Calculations on tetragonal Mn-Co compound MnCo8 (I4/mmm) with MEAM (force field) yield a shear modulus (Hill average) of 80.67 GPa, a Young's modulus (Hill average) of 212.3 GPa, an elastic constant C11 of 312.0 GPa, an elastic constant C12 of 112.8 GPa, an elastic constant C13 of 152.4 GPa and an elastic constant C33 of 272.7 GPa.

Calculations on hexagonal AsCr3Hf3P2 (P-62m) with HSE03 yield a volume of 14.5 Å³/atom.

With r2SCAN+D3(BJ), we obtain for a sheet of SnZnSe2 (P63mc) (1 layer) (remark: doubtful) an ionization energy of 6.44 eV.

Calculations on a neutral O interstitial in NaGaGeO4 (I-4) (35-atom cell) with vdW-DF3-opt1 yield a calculated widest gap near the Fermi level of 2.437 eV and a calculated gap between filled and empty levels of 2.437 eV.

With SOGGA, we obtain for neutral Se on the Ag site (site 2 of 2) in orthorhombic potassium silver titanium selenide (K2Ag2TiSe4) (C222) (36-atom supercell, referenced to the pure elements) (remark: doubtful: it includes the strain energy of another functional's geometry) a formation energy of 1.64 eV.

With r2SCAN+D3(BJ), we obtain for the (010) face of monoclinic tantalum molybdenum carbide (Ta2Mo2C3) (C2/m) (t_film = 7.7 Å) a surface energy of 3.71 J/m2.

With PET-MAD-S 1.6 (machine-learned potential), we obtain for the (010) face of monoclinic zirconium ruthenium silicide (Zr3Ru2Si4) (C2/m) (t_film = 8.0 Å) a surface energy of 2.23 J/m2.

With HSE03, we obtain for monoclinic Mg4SSe2SnTe2 (Pm) a median energy of the optical transitions of 4.393 eV.

With HSE, we obtain for the (10-10) surface of Ti2V4W3 (P-3m1) (11.3 Å film) a work function of 3.81 eV.

With HSE, we obtain for the (110) face of tetragonal Sc-Ir-Ni compound Sc5IrNi4 (P4/mmm) (t_film = 4.4 Å) (remark: doubtful) a density of states within about 0.2 eV of the Fermi level of 0.567 states/eV per atom.

Calculations on monoclinic AgCdCuSiTe4 (C2) with HSE yield a density of 5.715 g/cm³, a mean distance to the nearest neighbour of 2.615 Å, a mean distance from Cu to its 4 nearest neighbours of 2.595 Å and a mean distance from Ag to its 4 nearest neighbours of 2.773 Å.

Calculations on NaLi5O6 (R32) with HSE yield a calculated band gap of 4.12 eV.

With r2SCAN+rVV10, we obtain for the (100) surface of Zr2Co2Al (P4/mbm) (6.9 Å film) a calculated band gap of 0.00 eV.

Calculations on Ca2Fe2Ge2N (C2/m) with BEEF-vdW yield a density of states within about 0.2 eV of the Fermi level of 0.490 states/eV per atom.

Calculations on the (11-20) face of trigonal rubidium hafnium fluoride (Rb2HfF6) (P-3m1) (t_film = 6.1 Å) with GGA-PBEsol yield an ionization energy of 7.99 eV.

Calculations on BaMg5Ga2 (Immm) with LDA yield a density of states within about 0.2 eV of the Fermi level of 0.424 states/eV per atom.